Compound, Case, Method, Remark, Result
H-terminated Ge(001)-(2×1) except at the reaction site, "reaction H2O(g) → OH* + H* (dissociative adsorption) at the two atoms of one dimer (bare Ge and bare Ge), 2.56 nm² cell", r2SCAN+rVV10, not checked against measurements, E_ads before reaction (negative = bound) -0.61 eV; reaction energy from separated reactants to product -1.42 eV
hydroxylated monoclinic HfO2(-111) with 2.3 terminal and 2.3 bridging OH/nm², "reaction O-Hf(OMe)3* + H2O → O-Hf(OH)(OMe)2* + MeOH (co-reactant's ligand exchange; following O-H* + Hf(OMe)4 → O-Hf(OMe)3* + MeOH; the grafted Hf is bonded to two O of the surface), 1.31 nm² cell", HSE06-D3(BJ)//r2SCAN+rVV10, not checked against measurements, "E_ads before reaction (negative = bound) -1.24 eV; reaction energy ΔE, separated reactants → separated products 0.15 eV; reaction energy ΔE, separated reactants → adsorbed products (before desorption) -0.45 eV; energy required to desorb the gaseous product 0.60 eV"
Si(001)-(2×1)-H surface, "reaction SiH3(g) + H* → SiH4(g) (abstraction by a radical) at a surface Si atom, 2.36 nm² cell", HSE06-D3(BJ)//r2SCAN+rVV10, not checked against measurements, "E_ads before reaction (negative = bound) -0.34 eV; reaction energy ΔE, separated reactants → separated products -0.54 eV; reaction energy ΔE, separated reactants → adsorbed products (before desorption) -0.88 eV; energy required to desorb the gaseous product 0.34 eV"
α-cristobalite SiO2(101) with 4.9 single silanols per nm², "reaction O-Mo(NMe2)3* + H2O → O-Mo(NMe2)2(OH)* + HNMe2 (co-reactant's ligand exchange; following O-H* + Mo(NMe2)4 → O-Mo(NMe2)3* + HNMe2; the grafted Mo is bonded to one O of the surface), 1.63 nm² cell", ωB97M-V//r2SCAN+rVV10, not checked against measurements, "E_ads before reaction (negative = bound) -0.58 eV; reaction energy ΔE, separated reactants → separated products 0.16 eV"